Simulation summary

bilayer of GaSe-type In2SSe (S-In-In-Se from the bottom) on GaSe-type In2SSe (Se-In-In-S from the bottom) midway between AbbA BaaB and AbbA CbbC stacking, registry given bottom first, anions in caps; r2SCAN+rVV10 (remark: not checked against measurements); energy relative to AbbA BaaB stacking 24.47 meV per unit cell; interlayer spacing between the facing atomic planes 3.133 Å
bilayer of GaSe-type GaInTe2 (Te-Ga-In-Te from the bottom) on GaSe-type GaInTe2 (Te-In-Ga-Te from the bottom) in AbbA CbbC stacking, registry given bottom first, anions in caps; HSE06-D3(BJ) on r2SCAN+rVV10 geometries (remark: not checked against measurements; sensitive to the layer spacing, which this method didn't relax); energy relative to AbbA BaaB stacking -19.01 meV per unit cell
bilayer of GaSe-type In2SeTe (Se-In-In-Te from the bottom) in AbbA AccA stacking, registry given bottom first, anions in caps; LDA (remark: not checked against measurements); energy relative to AbbA BaaB stacking 86.57 meV per unit cell; interlayer spacing between the facing atomic planes 3.862 Å; electrostatic potential step (vacuum above minus below) 546.3 mV